DFT results

| Compound | Space group | Method | Formation energy from the elements [eV atom⁻¹] |
|---|---|---|---|
| Ga3In3As2Sb4 | #156 | DFT (PBEsol) | -0.10 |